W(110) (bare) against a-Si3N4 terminated by NH2 at 4.3 per nm² and NH at 4.3 per nm², initial uptake of MoCl5 after the inhibitor isopropanol (100 Pa; a full layer wherever it stays), precursor at 10 Pa | transition-state theory on r2SCAN+rVV10 (no better than guessing on published processes) (remark: this method missed its lab check on sticking probabilities; first steps on ideal surfaces, not a film's selectivity; one patch of a glass that a learned potential made; the slab has a lower form; this approach missed its lab check on selectivity; uptake on Si3N4 is rough; uptake on W(110) is rough) | decadic logarithm of the uptake rate ratio r(W(110))/r(Si3N4) at 250 °C: 0.0 | decadic logarithm of the uptake rate ratio r(W(110))/r(Si3N4) at 400 °C: 0.1 | decadic logarithm of the uptake rate ratio r(W(110))/r(Si3N4) at 550 °C: 0.5